According to PBEsol, the (110) surface of SrH4N2 in I41/amd (5.8 Å film) has an E_surf of 0.35 J/m². According to MS-PBEl, the (1 1 0) surface plane of Ti2NbIn in Fm-3m (6.9 Å thick) (remark: doubtful: it includes the strain energy of another functional's geometry) has an E_surf of 1.91 J/m².